r²SCAN predicts that ScCd2Sn in P4/mmm, no. 123 has a DOS at the Fermi level of 0.31 per eV per atom.

r²SCAN gives NiPt6Al in Fmmm, no. 69 a DOS at the Fermi level of 0.79 per eV per atom.

r²SCAN gives Sc3Hf2NbN6 in C2/m, no. 12 a DOS at the Fermi level of 0.32 per eV per atom.

r2SCAN+U gives BiGaCrO5 in C2/c, no. 15 a DOS at the Fermi level of 0.17 per eV per atom.